Relaxed structures from a DFT study of the reaction BCl3(g) → BCl2* + Cl* (dissociative adsorption; the two halves go to neighbouring atoms of two dimers in one row) at whichever two nearby dimer atoms give the lowest path (bare Si and bare Si) on clean Si(001)-2×1

They can include metastable forms and reference structures, such as a clean host or a free molecule. Learned potentials proposed many of the starting structures, and made any amorphous part.

A slab (BCl3H32Si112), relaxed in r2SCAN+rVV10 with the first 64 atoms held:
148
Lattice="15.3748 0 0 0 15.3748 0 0 0 25" pbc="T T F"
H 1.922 0.789 6
H 5.766 0.789 6
H 9.609 0.789 6
H 13.453 0.789 6
H 1.922 3.055 6
H 5.766 3.055 6
H 9.609 3.055 6
H 13.453 3.055 6
H 1.922 4.633 6
H 5.766 4.633 6
H 9.609 4.633 6
H 13.453 4.633 6
H 1.922 6.899 6
H 5.766 6.899 6
H 9.609 6.899 6
H 13.453 6.899 6
H 1.922 8.476 6
H 5.766 8.476 6
H 9.609 8.476 6
H 13.453 8.476 6
H 1.922 10.742 6
H 5.766 10.742 6
H 9.609 10.742 6
H 13.453 10.742 6
H 1.922 12.32 6
H 5.766 12.32 6
H 9.609 12.32 6
H 13.453 12.32 6
H 1.922 14.586 6
H 5.766 14.586 6
H 9.609 14.586 6
H 13.453 14.586 6
Si 1.922 1.922 6.968
Si 5.766 1.922 6.968
Si 9.609 1.922 6.968
Si 13.453 1.922 6.968
Si 1.922 5.766 6.968
Si 5.766 5.766 6.968
Si 9.609 5.766 6.968
Si 13.453 5.766 6.968
Si 1.922 9.609 6.968
Si 5.766 9.609 6.968
Si 9.609 9.609 6.968
Si 13.453 9.609 6.968
Si 1.922 13.453 6.968
Si 5.766 13.453 6.968
Si 9.609 13.453 6.968
Si 13.453 13.453 6.968
Si 0 1.922 8.327
Si 3.844 1.922 8.327
Si 7.687 1.922 8.327
Si 11.531 1.922 8.327
Si 0 5.766 8.327
Si 3.844 5.766 8.327
Si 7.687 5.766 8.327
Si 11.531 5.766 8.327
Si 0 9.609 8.327
Si 3.844 9.609 8.327
Si 7.687 9.609 8.327
Si 11.531 9.609 8.327
Si 0 13.453 8.327
Si 3.844 13.453 8.327
Si 7.687 13.453 8.327
Si 11.531 13.453 8.327
Si 3.873 0.004 9.686
Si 11.573 -0.001 9.676
Si 15.334 0.002 9.671
Si 3.89 3.844 9.678
Si 7.641 3.844 9.678
Si 11.561 3.844 9.7
Si 15.34 3.844 9.692
Si 3.873 7.683 9.686
Si 7.652 7.69 9.698
Si 11.574 7.688 9.676
Si 15.335 7.686 9.671
Si 3.884 11.531 9.673
Si 7.645 11.531 9.675
Si 11.575 11.531 9.69
Si 15.344 11.531 9.692
Si 7.652 15.372 9.699
Si 1.905 0.002 10.941
Si 1.939 3.844 10.941
Si 1.905 7.686 10.941
Si 1.94 11.531 10.947
Si 9.601 11.531 10.935
Si 9.583 3.843 10.954
Si 9.63 7.69 10.954
Si 9.629 15.37 10.955
Si 5.753 0.012 11.145
Si 13.457 0.008 11.117
Si 5.768 3.844 11.137
Si 5.753 7.675 11.145
Si 13.458 7.679 11.117
Si 5.762 11.531 11.121
Si 13.455 3.844 11.154
Si 13.46 11.531 11.154
Si 1.922 1.923 12.268
Si 9.604 1.916 12.287
Si 1.922 5.765 12.269
Si 9.604 5.771 12.288
Si 1.922 9.607 12.271
Si 9.618 9.625 12.276
Si 9.616 13.435 12.279
Si 1.922 13.456 12.271
Si 13.458 1.912 12.547
Si 13.458 5.775 12.547
Si 5.731 9.607 12.523
Si 13.473 9.586 12.533
Si 5.731 13.455 12.524
Si 13.472 13.476 12.533
Si 5.764 1.932 12.561
Si 5.765 5.756 12.562
Si 7.752 9.646 13.749
Si 0.108 1.808 13.803
Si 11.434 1.812 13.803
Si 3.733 2.036 13.807
Si 7.788 2.026 13.83
Si 3.733 5.653 13.807
Si 7.789 5.662 13.832
Si 0.108 5.878 13.803
Si 11.434 5.877 13.803
Si 0.108 9.487 13.802
Si 11.464 9.48 13.797
Si 3.73 9.718 13.813
Si 3.73 13.345 13.812
Si 7.751 13.414 13.754
Si 0.107 13.573 13.801
Si 11.463 13.582 13.798
Si 2.857 0.004 14.544
Si 0.981 3.843 14.536
Si 10.561 3.845 14.536
Si 2.857 7.685 14.546
Si 0.972 11.53 14.516
Si 10.708 11.531 14.549
Si 8.677 0.005 14.587
Si 8.677 7.684 14.591
Si 8.376 11.528 15.007
Si 0.632 0.002 15.269
Si 10.92 0.003 15.279
Si 3.202 3.845 15.268
Si 8.339 3.843 15.267
Si 0.632 7.684 15.271
Si 10.924 7.686 15.28
Si 3.184 11.532 15.253
B 8.001 11.51 17.007
Cl 6.181 11.513 17.277
Cl 8.808 9.952 17.619
Cl 8.826 13.039 17.657
